Simulation summary

Within r2SCAN+rVV10, the etch step (*Si)SiCl3 + HCl(g) → *SiH + SiCl4(g) (HCl breaking the last Si-Si back bond; once the site has reacted with 2 HCl) on Si(110), with one H on each top Si atom (1.25 nm² cell) (remark: may include the relief of strain in an etched pit) is found to have a zero-point correction to the reaction energy (from the separated reactants to the separated products) of 0.06 eV.
Within r2SCAN+rVV10, the etch step *Mg + *OH + HBr(g) → *Mg-Br + H2O(g) (HBr turning OH into H2O) on hydroxylated MgO(111), with 13.1 bridging OH per nm² (0.91 nm² surface cell) is found to have a zero-point correction to the reaction energy (from the separated reactants to the separated products) of 0.07 eV.
The reaction WCl5 → WCl4* + Cl* (dissociative adsorption) on clean Ru(0001) (1.01 nm² surface cell) was studied in r2SCAN+rVV10 (remark: other bonds change too), where its zero-point correction to the reaction energy (from the separated reactants to the product) equals 0.02 eV.
The reaction O-H* + O-AlCl2* → (O)2AlCl* + HCl (later ligand exchange; following O-H* + AlCl3 → O-AlCl2* + HCl; the grafted Al is bonded to one O and one OH of the surface) on amorphous InGaZnO4 with 6.9 OH/nm² (1.16 nm² surface cell) was studied in r2SCAN+rVV10 (remark: may be largely strain; one patch of a glass that a learned potential made; other bonds change too), where its zero-point correction to the reaction energy (to the separated products) equals -0.15 eV.
The etch step HF(g) → F (on 1 Ti) + H (on 1 O) (HF splitting its H-F bond, starting over Ti and O) on adsorbate-free, TiO2-terminated (001) slab of tetragonal SrTiO3 (1.21 nm² surface cell) was studied in r2SCAN+rVV10, where its zero-point correction to the reaction energy (from the separated reactants to the product) equals 0.12 eV.
Within r2SCAN+rVV10, the etch step ClF3(g) → ClF2 (on 3 Pd) + F (on 3 Pd) (ClF3 breaking its Cl-F bond) on clean Pd(111) (1.05 nm² surface cell) (remark: r2SCAN+rVV10's magnetism here may be an artefact) is found to have a zero-point correction to the reaction energy (from the separated reactants to the product) of -0.03 eV.
Within r2SCAN+rVV10, the etch step (*N)3Si(OH) + H2O(g) → (*N)2Si(OH)2 + *NH (H2O breaking the Si-N back bond, with a neighbouring group of the surface as the proton's relay) on amorphous Si3N4 with 4.3 NH2 and 4.3 NH per nm² (at the Si that starts bonded to O at 1.65, N at 1.74, N at 1.75 and N at 1.77 Å, whose 1.75 Å bond breaks, 1.16 nm² cell) (remark: its edge-sharing tetrahedra may be unusually reactive; one patch of a glass that a learned potential made; one site of one small amorphous model; the surface is metastable, as it has a lower form) is found to have a zero-point correction to the reaction energy (from the separated reactants to the product) of 0.11 eV.
The reaction SiHCl(g) → SiHCl* (addition to dangling bonds; the Si atom bridges the two sites) at two bonded surface atoms (bare Ge and bare Ge) on otherwise H-terminated Si(110) (1.25 nm² surface cell) was studied in r2SCAN+rVV10, where its zero-point correction to the reaction energy (from the separated reactants to the product) equals 0.12 eV.
Within r2SCAN+rVV10, the etch step (*NH)(*O)SiF2 + HF(g) + HF(g) → (*O)SiF3···*NH2 + HF(g) (HF adding across the Si-N back bond, with a second HF as the proton's relay; once the site has reacted with 1 HF) on amorphous Si2N2O with 1.7 × 10¹⁴ NH2/cm², 3.4 × 10¹⁴ OH/cm² and 3.4 × 10¹⁴ NH/cm² (starting coordination of the Si site: 2 F at 1.58, 1.60 Å + 1 O at 1.62 Å + 1 N at 1.68 Å, A_cell = 1.18 nm²) (remark: its edge-sharing tetrahedra may be unusually reactive; one patch of a glass that a learned potential made; one site of one small amorphous model; the surface is metastable, as it has a lower form) is found to have a zero-point correction to the reaction energy (from the separated reactants to the separated products) of 0.16 eV.
The reaction MoCl5 → MoCl4* + Cl* (dissociative adsorption) on clean TiN(100) (1.16 nm² surface cell) was studied in r2SCAN+rVV10, where its zero-point correction to the reaction energy (from the separated reactants to the product) equals 0.05 eV.
Within r2SCAN+rVV10, the reaction O-H* + (O)2TaCl3* → (O)3TaCl2* + HCl (later ligand exchange; following O-H* + TaCl5 → O-TaCl4* + HCl and then O-H* + O-TaCl4* → (O)2TaCl3* + HCl; the grafted Ta is bonded to two O of the surface) on amorphous SiO2 with 4.1 OH per nm² (1.45 nm² cell) (remark: may be largely strain; one patch of a glass that a learned potential made) is found to have a zero-point correction to the reaction energy (to the separated products) of -0.14 eV.
Within r2SCAN+rVV10, the reaction Ta-N + H2O → Ta-OH + H-N of one molecule with one Ta-N bond in amorphous Ta3N5 (at one 2.17 Å bond picked as typical, with the attacked Ta bonded to 7 N, and the leaving N to 3 Ta at angles of 98° and 100° to the bond) (remark: a learned potential made the glass; other bonds change too; the molecule falls apart with no barrier; the attacked bond doesn't fully break) is found to have a zero-point correction to the reaction energy (from the free gas and the empty glass) of 0.09 eV.